Computed values

## Al3Sc (space group Pm-3m), Bi migration by the vacancy mechanism, on Al's site, paired with a vacancy of Al
PBEsol on r2SCAN geometries results
remark: not checked against measurements; activation energies built on it missed their lab check
migration energy for three-dimensional diffusion: 1.16 eV
highest saddle-point energy for solute jumps, relative to the most stable solute–vacancy pair: 0.78 eV

## W–N bond cleavage in WO2(OH)-NHWO2OH (a cluster model of an oxidized tungsten nitride surface) by HCl in aqueous solution, 1 M pre-complexed etchant, +3 explicit H2O, new metal-ligand bond forms first
r2SCAN-D4/SMD//B3LYP-D4 results
remark: this method missed its lab check; the change with temperature is unreliable; the metal has fewer neighbors than in many solids, so may react far more easily than its film; the metal may hold too few waters; ωB97M-V's barriers on metals are below measured ones; forms with a further bridge, which can be much lower, were left out
lg(k/s⁻¹) per bond from Eyring theory at 80 °C and c(preassociated etchant) = 1 mol/L: 9.8

## Bi diffusion along the Cu(111)/Ti-terminated TiN(111) coincidence interface, domain-matched at 4:3 surface unit cells, 30° twist, TiN carrying strains of -2.4% and -2.4%
DFT (PBEsol) results
remark: the same calculation in r2SCAN missed its lab check; an idealized interface
energy of Bi in the substitutional position above its ground-state configuration there: 0.00 eV
relative stability of the Bi_Cu–V_Cu pair (energy above the most stable Bi state there): 0.17 eV

## near-interface O vacancy in Al2O3/Al0.25Ga0.75N(0001), 1.1 Å into the amorphous Al2O3 from interface 1, the Ga face, (0001), of Al0.25Ga0.75N against Al2O3, total charge +2, reaction: H in the O vacancy + H on a nearby anion → the vacancy + H2
r2SCAN + harmonic transition-state theory results
remark: one path at one site in one model; only H's modes are counted, with one too many at the saddle; no tunnelling; not checked against measurements
kr,H/kr,D at 125 °C: 1.2
kr,H/kr,D at 400 °C: 1.2

## Si2ON2 (space group Cmc21), W_Si defect, chemical potentials referenced to the elemental phases
HSE06 hybrid DFT results
remark: a hybrid suits this metal reservoir poorly; not checked against measurements
ΔEf(q = -4) with the Fermi energy at the VBM: 27.20 eV

## MoO2I2(ads) → MoO2I(ads) + I(ads) on Mo(321) at an I precoverage of 5.4 nm⁻², 1.11 nm² surface supercell
harmonic transition-state theory on RPBE//rev-vdW-DF2 results
remark: the layer rearranges into a higher form than its reference, and a lower one may exist; the saddle has no imaginary mode on a rigid slab; may be too fast, as any rise to the separated fragments isn't counted
log₁₀ of the forward rate constant kf (s⁻¹) at 200 °C: -2.2
log₁₀ of the forward rate constant kf (s⁻¹) at 300 °C: 0.4
log₁₀ of the forward rate constant kf (s⁻¹) at 400 °C: 2.3

## AlRu (space group Pm-3m), random substitution of aluminum by tantalum, 6.1 defects per 100 lattice sites, i.e. 12% of the Al sublattice
DFT (PBEsol) results
N(EF): 0.73 states/(eV atom)

## rhodium interstitial in amorphous LaAlO3, charge state q = 0, arithmetic mean over cells
r2SCAN meta-GGA results
remark: a learned potential made the glass
Bader charge of Rh at the migration saddle point: 0.03 e
total magnetic moment at the transition state of migration: 1 Bohr magnetons
nearest-neighbor distance of Rh at the transition state of migration: 2.12 Å
transition-state strain energy of the glass matrix for migration: 1.12 eV

## glassy Ga2O3, Ga atom (bonded to 4 O; 3.31 Å from the defect) at an O vacancy (charge +2; the missing O was bonded to 3 Ga; nearest metals Ga at 2.3 Å, Ga at 2.3 Å, Ga at 2.5 Å, Ga at 3.1 Å and Ga at 3.1 Å)
LAK on r2SCAN geometries results
remark: such values missed their lab check; a learned potential made the glass
gallium-71 quadrupolar coupling C_Q: 29.1 MHz

## O-vacancy defect close to the Al2O3 (amorphous)/ZnO(11-20) heterointerface, 5.5 Å into the ZnO from interface 1, total charge 0, reaction: the O vacancy + H2 → 2 H on its cations
RPBE results
remark: one path at one site in one model; not checked against measurements
formation energy of the initial state from the neutral site and gas-phase H2: 2.36 eV
ETS relative to neutral site + H2(g): 2.93 eV
energy of the final state with respect to the neutral site plus free H2: 1.63 eV

## an extra Ca atom in amorphous LaAlO3, charge +2, mean over cells
r2SCAN meta-GGA results
remark: a learned potential made the glass
Bader charge of Ca at the migration saddle point: 1.51 e
total magnetic moment at the transition state of migration: 0.0 Bohr magnetons
nearest-neighbor distance of Ca at the transition state of migration: 2.11 Å
transition-state strain energy of the glass matrix for migration: 3.91 eV

## O(2×2)/Ru(0001) surface with hcp-site O at 1/4 ML coverage, F atom (bonded to Si; one of 2 alike) of intact adsorbed SiF2, surface coverage 0.99 nm⁻²
r2SCAN+rVV10 results
remark: a bond of the surface opens
bond distance R(F–Si): 1.59 Å
vertical distance above the highest heavy atom of the adsorbate-free surface: 1.9 Å